DFT results

[GGA-PBEsol] scheelite-type O4PbW in I41/a, #88, (001)-oriented surface, 9.0 Å film: mean distance to the nearest neighbour = 1.913 Å, distance between the film's outermost nuclei = 7.724 Å, shortest distance between two atoms = 1.756 Å
[GGA-PBEsol] L11 CuNi, (11-20)-oriented surface, 5.0 Å film: mean distance to the nearest neighbour = 2.397 Å, distance between the film's outermost nuclei = 3.660 Å, shortest distance between two atoms = 2.372 Å
[GGA-PBE] orthorhombic AsCr, (010)-oriented surface, 3.6 Å film: mean distance to the nearest neighbour = 2.444 Å, distance between the film's outermost nuclei = 2.454 Å, shortest distance between two atoms = 2.444 Å
[LDA] TiCu in P4/mmm, (110) surface, 9.3 Å film: mean distance to the nearest neighbour = 2.558 Å, distance between the film's outermost nuclei = 7.420 Å, shortest distance between two atoms = 2.500 Å